Calculated properties

At the DFT-PBE level, AlIn2N4Sc [P2/m, no. 10] (under biaxial strain of +2% in the (001) plane) (remark: doubtful) shows a static dielectric constant of 108.
According to DFT-PBEsol, InRbS2 [I4/mcm, no. 140] has a static dielectric constant of 9.
According to DFT-PBEsol, B2O3-I has a static dielectric constant of 6. As measured, B2O3 (amorphous) has a static permittivity of 3.2 (trace sodium oxide impurity).
At the r2SCAN+D4 level, Mg2O3Zn [P-3m1, no. 164] (uniaxial strain ε = +0.8% along [0001]) shows a static dielectric constant of 14.
According to PBE+D3(BJ), W3MoS8 [P-6m2] (+1.2% uniaxial strain along [0001]) has a static dielectric constant of 12.
According to DFT-PBE, sinoite (N2OSi2) (+1% axial strain along [001] at fixed cross-section) has a static dielectric constant of 6. Experimentally, unstrained N2OSi2 (Cmc21) has a static permittivity of 4.8 (ceramic, at 10 GHz).
According to DFT-PBE, hexagonal delafossite CuO2Sc (under biaxial strain of -0.8% in the (0001) plane) has a static dielectric constant of 14.
According to DFT-PBEsol, α-LiFeO2-type InLiO2 (under biaxial strain of +1.2% in the (001) plane) has a static dielectric constant of 24.
According to DFT-PBE, TeZn [F-43m, no. 216] (under biaxial strain of +2.4% in the (001) plane) (remark: doubtful) has a static dielectric constant of 13. In the lab, unstrained TeZn (zincblende, F-43m) shows a static permittivity of 10.1 (single crystal, clamped).
At the DFT (r2SCAN) level, O6Sr2TiZr [I4/m, no. 87] shows a static dielectric constant of 73.
At the DFT-PBE level, Hg2Se3Zn [C2, no. 5] (remark: doubtful) shows a static dielectric constant of 16.
According to PBE+D3(BJ), CdI2-type HfS2 ((0001) plane strained biaxially by +3%, remaining dimensions unchanged) has a static dielectric constant of 31. Experiment gives unstrained HfS2 (CdI2 type, P-3m1) a static permittivity of 20.5 (in the basal plane, 298 K, from oscillator fit to reflectance, infrared reflectance).
According to DFT (r2SCAN), Al5As3GaP3 [P3m1, no. 156] (under biaxial strain of +2% in the (0001) plane) has a static dielectric constant of 11.
At the DFT-PBEsol level, GeO6Sr2Zr [Fm-3m, no. 225] shows a static dielectric constant of 32.
According to DFT-PBEsol, cubic SZn (+1.2% shear, axes [001] and [110]) has a static dielectric constant of 9. Measurements on unstrained SZn (β, F-43m) find a static permittivity of 8.6 (300 K).
According to DFT (LDA), ordered Ge0.5Si0.5O2 [Cmmm, no. 65] (+1.5% shear, axes [001] and [010]) has a static dielectric constant of 12.
At the DFT-PBE level, orthorhombic CaCl2 [Pnnm, no. 58] (under biaxial strain of -2.4% in the (010) plane) shows a static dielectric constant of 7. In the lab, unstrained CaCl2 (deformed rutile, Pnnm) shows a static permittivity of 10.5.
According to DFT-PBEsol, pyrite-type MgTe2 (under biaxial strain of -1.5% in the (111) plane) (remark: doubtful) has a static dielectric constant of 15.
At the DFT-PBE level, KScPBr [R3m] shows a static dielectric constant of 14.
At the DFT-PBEsol level, NbO6Pb2Sc [Amm2, no. 38] (under biaxial strain of -2% in the (001) plane) shows a static dielectric constant of 40.
According to DFT-PBE, wurtzite MgTe ((0001) plane strained biaxially by +1%, remaining dimensions unchanged) has a static dielectric constant of 8. When unstrained MgTe (β, wurtzite, P63mc) is measured, the static permittivity is 6.1.
According to DFT-PBEsol, α-CaH2 has a static dielectric constant of 11.
At the DFT-PBEsol level, ordered Cd0.5Zn0.5S [P63mc, no. 186] (under biaxial strain of -1% in the (10-10) plane) (remark: doubtful) shows a static dielectric constant of 9.
According to DFT-PBEsol, Al2Mg3N4 [C2/c, no. 15] ((010) plane strained biaxially by -2.25%, remaining dimensions unchanged) has a static dielectric constant of 14.
At the DFT-PBEsol level, AgBaGeLiSe4 [I-4, no. 82] (remark: doubtful) shows a static dielectric constant of 11.
At the DFT-PBEsol level, O3-NaScO2 [R-3m] (+1.5% biaxial strain in the (0001) plane) shows a static dielectric constant of 18.
At the DFT (r2SCAN) level, vacancy-ordered double perovskite Cl6Cs2Te [Fm-3m, no. 225] shows a static dielectric constant of 7.
According to DFT-PBE, ordered AlP0.5As0.5 [P3m1, no. 156] (lattice parameters set to Ga2PAs values) has a static dielectric constant of 11.
At the DFT-PBEsol level, smithsonite (CO3Zn) (at p = 15 GPa) shows a static dielectric constant of 9. In experiments on CO3Zn (smithsonite, R-3c) at ambient pressure, the static permittivity is 9.5.
At the DFT-PBEsol level, antifluorite Be2C (under biaxial strain of +1.6% in the (110) plane) shows a static dielectric constant of 15.
At the DFT-PBE level, AlIn2N3 [R3, no. 146] (remark: doubtful) shows a static dielectric constant of 13.
According to RPBE, wurtzite GaN [P63mc] (+1.5% uniaxial strain along [11-20]) has a static dielectric constant of 11. Experiment gives unstrained GaN (wurtzite, P63mc) a static permittivity of 9.